Computed values

Within r2SCAN+U, 8H-barium manganese trioxide (P6$_3$/mmc, No. 194) is found to have a number of electrons in occupied 5p states per Ba atom of 5.9, a VBM-referenced center of mass of the occupied Ba 5p partial DOS of -10.42 eV, a number of electrons in occupied 3d states per Mn atom of 4.8, a VBM-referenced center of mass of the occupied Mn 3d partial DOS of -3.64 eV, a number of electrons in occupied 2p states per O atom of 5.1 and a VBM-referenced center of mass of the occupied O 2p partial DOS of -2.18 eV.
YFeGa$_2$ (Cmmm, No. 65) was studied in r²SCAN, where its number of electrons in occupied 4p states per Ga atom equals 2.4 and its centroid of the occupied Ga 4p PDOS (E$_F$ = 0) equals -2.71 eV.
La$_7$CoAu$_2$ (C2/c, No. 15) was studied in r²SCAN, where its number of electrons in occupied 5d states per Au atom equals 9.5 and its centroid of the occupied Au 5d PDOS (E$_F$ = 0) equals -4.74 eV.
Within r2SCAN+U, BaYCuFeO$_5$ (P4mm, No. 99) is found to have a number of electrons in occupied 3d states per Fe atom of 5.7, a VBM-referenced center of mass of the occupied Fe 3d partial DOS of -5.93 eV, a number of electrons in occupied 2p states per O atom of 5.1 and a VBM-referenced center of mass of the occupied O 2p partial DOS of -3.15 eV.
Within r²SCAN, Ce3Ni4Si4 (Immm) is found to have a number of electrons in occupied 3p states per Si atom of 2.9 and a centroid of the occupied Si 3p PDOS (E$_F$ = 0) of -2.91 eV.
ZrMo (Imma, No. 74) was studied in r²SCAN, where its number of electrons in occupied 4d states per Zr atom equals 3.0, its centroid of the occupied Zr 4d PDOS (E$_F$ = 0) equals -1.76 eV, its number of electrons in occupied 4d states per Mo atom equals 5.3 and its centroid of the occupied Mo 4d PDOS (E$_F$ = 0) equals -1.88 eV.
Within r²SCAN, La$_5$Ag$_4$ (C2/m, No. 12) is found to have a number of electrons in occupied 5d states per La atom of 2.2, a centroid of the occupied La 5d PDOS (E$_F$ = 0) of -1.29 eV, a number of electrons in occupied 4f states per La atom of 0.1, a centroid of the occupied La 4f PDOS (E$_F$ = 0) of -1.35 eV, a number of electrons in occupied 4d states per Ag atom of 9.7 and a centroid of the occupied Ag 4d PDOS (E$_F$ = 0) of -5.26 eV.
Within r²SCAN, Cu$_2$FeTi$_3$S$_8$ (R$\bar{3}$m, No. 166) is found to have a number of electrons in occupied 3p states per S atom of 4.7 and a centroid of the occupied S 3p PDOS (E$_F$ = 0) of -3.92 eV.
YSc$_2$Ag (Pnma, No. 62) was studied in r²SCAN, where its number of electrons in occupied 4d states per Y atom equals 2.3, its centroid of the occupied Y 4d PDOS (E$_F$ = 0) equals -1.23 eV, its number of electrons in occupied 3d states per Sc atom equals 1.8, its centroid of the occupied Sc 3d PDOS (E$_F$ = 0) equals -0.94 eV, its number of electrons in occupied 4d states per Ag atom equals 9.7 and its centroid of the occupied Ag 4d PDOS (E$_F$ = 0) equals -5.50 eV.
FeTiTe$_2$ (Pmna, No. 53) was studied in r2SCAN+rVV10, where its number of electrons in occupied 3d states per Fe atom equals 6.7, its centroid of the occupied Fe 3d PDOS (E$_F$ = 0) equals -2.85 eV, its number of electrons in occupied 3d states per Ti atom equals 2.9, its centroid of the occupied Ti 3d PDOS (E$_F$ = 0) equals -1.86 eV, its number of electrons in occupied 5s states per Te atom equals 1.8 and its centroid of the occupied Te 5s PDOS (E$_F$ = 0) equals -11.64 eV.
SrSnS$_2$F (P4/nmm, No. 129) was studied in r²SCAN, where its number of electrons in occupied 5s states per Sn atom equals 1.5, its centroid of the occupied Sn 5s PDOS (E$_F$ = 0) equals -6.65 eV, its number of electrons in occupied 5p states per Sn atom equals 1.4, its centroid of the occupied Sn 5p PDOS (E$_F$ = 0) equals -3.55 eV, its number of electrons in occupied 3p states per S atom equals 4.8 and its centroid of the occupied S 3p PDOS (E$_F$ = 0) equals -2.52 eV.
Y$_3$NbPd$_{12}$ (P4/mmm, No. 123) was studied in r²SCAN, where its number of electrons in occupied 4d states per Y atom equals 2.0, its centroid of the occupied Y 4d PDOS (E$_F$ = 0) equals -2.89 eV, its number of electrons in occupied 4d states per Nb atom equals 4.0, its centroid of the occupied Nb 4d PDOS (E$_F$ = 0) equals -3.32 eV, its number of electrons in occupied 4d states per Pd atom equals 9.3 and its centroid of the occupied Pd 4d PDOS (E$_F$ = 0) equals -2.94 eV.
FrIn$_4$Br$_5$ (C2/m, No. 12) was studied in r2SCAN+rVV10, where its number of electrons in occupied 5s states per In atom equals 1.9, its VBM-referenced center of mass of the occupied In 5s partial DOS equals -2.86 eV, its number of electrons in occupied 5p states per In atom equals 0.9, its number of electrons in occupied 4p states per Br atom equals 5.4 and its VBM-referenced center of mass of the occupied Br 4p partial DOS equals -2.78 eV.
Within r2SCAN+rVV10, Ba$_6$N$_2$Te$_3$ (R$\bar{3}$c, No. 167) is found to have a number of electrons in occupied 5p states per Ba atom of 6.0, a VBM-referenced center of mass of the occupied Ba 5p partial DOS of -12.74 eV, a number of electrons in occupied 2p states per N atom of 4.7, a VBM-referenced center of mass of the occupied N 2p partial DOS of -0.42 eV, a number of electrons in occupied 5s states per Te atom of 1.9 and a VBM-referenced center of mass of the occupied Te 5s partial DOS of -10.02 eV.
K$_5$Nb(CN)$_8$ (I$\bar{4}$, No. 82) was studied in r²SCAN, where its number of electrons in occupied 2p states per N atom equals 3.7 and its VBM-referenced center of mass of the occupied N 2p partial DOS equals -4.74 eV.
RbKAgCl$_3$ (P2$_1$/m, No. 11) was studied in r2SCAN+rVV10, where its number of electrons in occupied 3p states per Cl atom equals 5.7 and its VBM-referenced center of mass of the occupied Cl 3p partial DOS equals -1.37 eV.